First-principles data

compound & space group & system & experiment & method & remark & result \\
\hline
mercury titanate & R3c & - & - & r2SCAN+rVV10 & - & modulus of rigidity (G) 69 GPa; Young's modulus E 182 GPa \\
PbSiC2 & P3m1 & - & - & r2SCAN meta-GGA & - & atomic volume 14 A^3/atom \\
arsenolite (arsenic trioxide) & Fd$\bar{3}$m & - & band gap 4.0 eV (senarmontite type) & HSE06 hybrid DFT & - & calculated smallest direct gap 5.47 eV \\
neodymium tantalate & I222 & - & - & r2SCAN meta-GGA & 4f moments left out & net magnetization 0.0 μB per atom \\
TiPd$_2$CuIn$_2$ & P$\bar{3}$m1 & - & - & HSE06 hybrid DFT & - & calculated density 9.22 g/cm^3; ΔE vs. competing phases 33 meV per atom \\
Cu$_5$Al$_5$GeO$_{12}$ & P2/m & - & - & r2SCAN+U+rVV10 & - & atomic volume 10 A^3/atom \\
ScVO4 & Cmcm & (010) surface, on: cation & - & r2SCAN meta-GGA & - & H$_2$O adsorption energy at a metal or metalloid cation site -0.82 eV; NH$_3$ adsorption energy at a metal or metalloid cation site -1.06 eV; adsorption energy difference (H$_2$O minus NH$_3$) at a metal or metalloid cation site 0.25 eV \\
Cd$_2$Zr$_3$O$_8$ & C2/m & - & - & r2SCAN meta-GGA & - & bulk modulus B 124 GPa \\
La4Zn2O & I4/mmm & - & - & r2SCAN+rVV10 & with most of the surface rearranged & particle elongation (Gibbs–Wulff construction) 1; flatness of the equilibrium crystal shape 1.09; ⟨γ⟩_Wulff 1.02 J m-2; energy of formation of a 5 nm nanocrystal -0.832 eV atom⁻¹; sphericity (Wulff construction) 0.97 \\
magnesium indium selenide & Imma & - & - & a fit to the RPA's screening (on r2SCAN's bands) & - & inverse screening length μ 1.20 Å⁻¹ \\
CaNi$_5$ & F$\bar{4}$3m & - & - & r2SCAN meta-GGA & - & formation energy 0.1 eV atom⁻¹ \\
MnU$_2$N$_4$ & I4/mmm & neutral nitrogen monovacancy (V$_{N}$) & - & r2SCAN meta-GGA & - & change in net spin moment caused by a single vacancy 0.00 Bohr magnetons \\